First-principles data

We ran DFT-HSE06 on boron atom replacing sulfur in a free-standing 1T-SnS2 monolayer (remark: the same atoms are lower as another defect; such values missed their lab check) and found that its transition level above valence band (+2/+1) is 0.41 eV, its transition level below conduction band (+2/+1) is 2.11 eV, its transition level relative to the vacuum level (+2/+1) is -7.03 eV, its transition level above valence band (+1/-1) is 1.63 eV, its transition level below conduction band (+1/-1) is 0.90 eV and its transition level relative to the vacuum level (+1/-1) is -5.82 eV.
When Re on Hf's site in monoclinic HfO2 [P21/c] (in its lowest form at each charge) is calculated with DD-r2SCAN (remark: not checked against measurements), the transition level above valence band (0/-1) is 5.19 eV, the pressure coefficient of the transition level's height above the valence band (0/-1) is 19 meV/GPa and the pressure coefficient of the transition level's depth below the conduction band (0/-1) is -11 meV/GPa.
When interstitial F next to interstitial H in InGaZnO4 [P2/m] (with its cations ordered, net spin 2 μB at charge +2 and 1 μB at charge +1) is calculated with DD-r2SCAN (remark: the same atoms are lower as another defect), the transition level above valence band (+2/+1) is 0.69 eV and the transition level below conduction band (+2/+1) is 3.40 eV.
We ran DD-PBE0 on r2SCAN geometries on an extra Zn atom in amorphous AlN (mean over cells' lowest sites) (remark: not checked against measurements; a learned potential made the glass) and found that its transition level above valence band (+2/0) is 2.22 eV.
We ran dielectric-dependent range-separated hybrid r2SCAN on F_P in free-standing monolayer phosphorene (remark: such values missed their lab check) and found that its transition level above valence band (0/-1) is 1.84 eV, its transition level below conduction band (0/-1) is 0.31 eV and its transition level relative to the vacuum level (0/-1) is -3.92 eV.
We ran r2SCAN+rVV10 on Ge substituting for Se in free-standing monolayer InSe (remark: such values missed their lab check) and found that its transition level above valence band (0/-1) is 1.50 eV, its transition level below conduction band (0/-1) is 0.57 eV, its transition level relative to the vacuum level (0/-1) is -4.76 eV, its transition level above valence band (-1/-2) is 2.34 eV, its transition level below conduction band (-1/-2) is -0.26 eV and its transition level relative to the vacuum level (-1/-2) is -3.93 eV.
When a Sb substitutional on Ge in rutile GeO2 [No. 136] is calculated with HSE06 + a hydrogenic model with r2SCAN's band mass (remark: the host's gap may be too narrow; this method missed its lab check), the transition level above valence band (+1/0) is 3.78 eV and the transition level below conduction band (+1/0) is 0.02 eV.
We ran DFT-HSE06 on O adsorbed on free-standing single-layer GaTe (remark: depends on the cell's size; the defect holds the carrier little better than the perfect sheet does; the same atoms are lower as another defect; such values missed their lab check) and found that its transition level above valence band (+1/0) is -0.28 eV, its transition level below conduction band (+1/0) is 2.45 eV and its transition level relative to the vacuum level (+1/0) is -6.01 eV.
We ran r2SCAN with HSE06 band edges on Ir on Si's site in beta-Si3N4 [P63/m] (remark: spin-orbit coupling matters here, and is left out; less sure for a partly filled d or f shell; an unsure finite-size correction; the host's gap may be too narrow) and found that its transition level above valence band (-1/-3) is 3.90 eV, its transition level below conduction band (-1/-3) is 1.87 eV, its transition level above valence band (-3/-4) is 4.29 eV and its transition level below conduction band (-3/-4) is 1.48 eV.
We ran r2SCAN with HSE06 band edges on the C interstitial in ordered Sc0.125Al0.875N [No. 8] (ordered alloy) (remark: a lower state may be missing; the host's gap may be too narrow) and found that its transition level above valence band (+2/+1) is 2.19 eV, its transition level below conduction band (+2/+1) is 3.15 eV, its transition level above valence band (+1/0) is 2.78 eV, its transition level below conduction band (+1/0) is 2.56 eV, its transition level above valence band (0/-1) is 3.57 eV and its transition level below conduction band (0/-1) is 1.77 eV.
When interstitial H in 2H-MoSe2 [P63/mmc] is calculated with G₀W₀@r2SCAN + r2SCAN+rVV10 relaxation energies (remark: a charge may not be stable; a doubtful quasiparticle; not converged with the cell's size; not checked against measurements), the transition level above valence band (0/-1) is 1.28 eV.
We ran DD-RSH-CAM on Sn on Te's site in alpha-TeO2 [P41212] (remark: the host's gap may be too wide) and found that its transition level above valence band (0/-2) is 2.71 eV and its transition level below conduction band (0/-2) is 2.22 eV.
When P_S in a penta-PdS2 single layer without substrate is calculated with dielectric-dependent range-separated hybrid r2SCAN (remark: such values missed their lab check), the transition level above valence band (+1/0) is 0.44 eV, the transition level below conduction band (+1/0) is 2.32 eV, the transition level relative to the vacuum level (+1/0) is -6.09 eV, the transition level above valence band (0/-1) is 1.96 eV, the transition level below conduction band (0/-1) is 0.80 eV and the transition level relative to the vacuum level (0/-1) is -4.57 eV.
When a Sc substitutional on Si in alpha-quartz SiO2 [No. 154] (most stable geometry for each charge state) is calculated with DFT-HSE06 (remark: not checked against measurements), the transition level above valence band (0/-1) is 1.43 eV, the pressure coefficient of the transition level's height above the valence band (0/-1) is 6 meV/GPa and the pressure coefficient of the transition level's depth below the conduction band (0/-1) is 99 meV/GPa.
We ran DD-RSH-CAM on F on Se's site in alpha-GeSe [Pnma] (remark: this method missed its lab check) and found that its transition level above valence band (+1/-1) is 0.86 eV and its transition level below conduction band (+1/-1) is 0.44 eV.
We ran dielectric-dependent range-separated hybrid r2SCAN on substitutional Se on the Sn site in a freestanding puckered SnSe monolayer (remark: depends on the cell's size; the same atoms are lower as another defect; one charge is never the lowest in HSE06 (negative U); such values missed their lab check) and found that its transition level above valence band (0/-1) is 0.92 eV, its transition level below conduction band (0/-1) is 1.27 eV and its transition level relative to the vacuum level (0/-1) is -4.16 eV.
We ran DFT-r2SCAN on K on Ga's site in wurtzite GaN [P63mc] (net spin 2 μB at charge 0 and 1 μB at charge -1) (remark: the spin is unsure; this method missed its lab check) and found that its transition level above valence band (0/-1) is 0.71 eV and its transition level below conduction band (0/-1) is 1.65 eV.
When an adatom of Ag on free-standing monolayer 2H-MoS2 is calculated with rev-vdW-DF2 (remark: such values missed their lab check), the transition level above valence band (+1/0) is 0.80 eV, the transition level below conduction band (+1/0) is 0.93 eV, the transition level relative to the vacuum level (+1/0) is -5.36 eV, the transition level above valence band (0/-1) is 1.93 eV, the transition level below conduction band (0/-1) is -0.20 eV and the transition level relative to the vacuum level (0/-1) is -4.23 eV.
We ran r2SCAN with HSE06 band edges on a Br substitutional on O in ZrSiO4 [No. 141] (remark: the host's gap may be too narrow; the carriers probably lie mostly on the host's atoms; this method missed its lab check) and found that its transition level above valence band (+1/-1) is 4.86 eV and its transition level below conduction band (+1/-1) is 1.59 eV.
We ran DFT-HSE06 on a P substitutional on N in w-AlN (most stable geometry for each charge state) (remark: not checked against measurements) and found that its transition level above valence band (+1/0) is 0.96 eV, its pressure coefficient of the transition level's height above the valence band (+1/0) is 6 meV/GPa and its pressure coefficient of the transition level's depth below the conduction band (+1/0) is 37 meV/GPa.
We ran DFT-HSE06 on Au on Si's site next to In on Si's site in diamond cubic Si [Fd-3m] (net spin 2 μB at charge 0 and 1 μB at charge -1) (remark: the spin is unsure) and found that its transition level above valence band (0/-1) is 0.64 eV and its transition level below conduction band (0/-1) is 0.50 eV.
We ran G₀W₀@r2SCAN + r2SCAN relaxation energies on Si on Y's site in YAG (Y3Al5O12) [Ia-3d] (remark: a charge may not be stable; the host's gap may be too narrow; not converged with the cell's size; not checked against measurements) and found that its transition level above valence band (0/-1) is 5.09 eV.
When a Ce substitutional on Y in cubic Y2O3 (at the 8a Wyckoff position with 6 O nearest neighbours, average distance 2.28 Å) is calculated with G₀W₀@r2SCAN + r2SCAN relaxation energies (remark: less sure for a partly filled d or f shell; the host's gap may be too narrow; not converged with the cell's size; not checked against measurements), the transition level above valence band (+1/0) is 3.39 eV.
When a Ga substitutional on Ce in ceria (CeO2) [No. 225] is calculated with G₀W₀@r2SCAN + r2SCAN relaxation energies (remark: r2SCAN misplaces the host's 4f levels; the host's gap may be too narrow; the carriers probably lie mostly on the host's atoms; not converged with the cell's size; not checked against measurements), the transition level above valence band (+2/+1) is 0.76 eV.
We ran r2SCAN+rVV10 on interstitial molybdenum within the layer of free-standing single-layer 2H-WSe2 (remark: the same atoms are lower as another defect; such values missed their lab check) and found that its transition level above valence band (+1/0) is 0.39 eV, its transition level below conduction band (+1/0) is 1.31 eV, its transition level relative to the vacuum level (+1/0) is -4.96 eV, its transition level above valence band (0/-1) is 1.65 eV, its transition level below conduction band (0/-1) is 0.06 eV and its transition level relative to the vacuum level (0/-1) is -3.70 eV.
When F on Se's site in free-standing monolayer WSSe (Janus 2H) is calculated with rev-vdW-DF2 (remark: such values missed their lab check), the transition level above valence band (+1/0) is 0.79 eV, the transition level below conduction band (+1/0) is 0.95 eV, the transition level relative to the vacuum level (+1/0) is -4.85 eV, the transition level above valence band (0/-1) is 1.56 eV, the transition level below conduction band (0/-1) is 0.18 eV and the transition level relative to the vacuum level (0/-1) is -4.08 eV.
When Au substituting for W in free-standing monolayer 2H-WS2 is calculated with r2SCAN+rVV10 (remark: such values missed their lab check), the transition level above valence band (-1/-2) is 2.53 eV, the transition level below conduction band (-1/-2) is -0.55 eV and the transition level relative to the vacuum level (-1/-2) is -3.42 eV.
When a Ga substitutional on Si in zircon-type HfSiO4 is calculated with r2SCAN with HSE06 band edges + a polaron self-interaction correction (remark: a charge may not be stable; the host's gap may be too narrow; this method missed its lab check), the transition level above valence band (0/-1) is 1.20 eV and the transition level below conduction band (0/-1) is 6.05 eV.
When an excess Bi atom dissolved in fluorosilicate glass (SiOF) at 7% F (ground-state site in each structural model, averaged over models) is calculated with r2SCAN+rVV10 on r2SCAN geometries (remark: not checked against measurements; the glass is a bond-switching model; inside a band), the transition level above valence band (+3/+2) is -0.07 eV.
We ran G₀W₀@r2SCAN + r2SCAN relaxation energies on a Co substitutional on C in 4H-SiC (at the 2a Wyckoff position with 4 Si nearest neighbours, average distance 1.89 Å) (remark: less sure for a partly filled d or f shell; a charge may not be stable; the host's gap may be too narrow; not converged with the cell's size; not checked against measurements) and found that its transition level above valence band (+1/0) is 2.48 eV and its transition level above valence band (0/-1) is 2.65 eV.
We ran r2SCAN+rVV10 with HSE06 band edges + a hydrogenic model with r2SCAN's band mass on Zr on Bi's site in BiSbTe3 [P2/m] (an ordered alloy) (remark: an unsure finite-size correction; spin-orbit coupling matters here, and is left out; less sure for a partly filled d or f shell; this method missed its lab check) and found that its transition level above valence band (+1/0) is 0.60 eV and its transition level below conduction band (+1/0) is 0.00 eV.
When a missing In atom in cubic In2O3 (In site, CN = 6 (O), d_avg = 2.18 Å, M = 1 μB (q = -2), 0 μB (q = -3), metastable at q = -2) is calculated with DFT-r2SCAN (remark: one charge is never the lowest (negative U); this method missed its lab check), the transition level above valence band (-2/-3) is 1.12 eV and the transition level below conduction band (-2/-3) is 0.55 eV.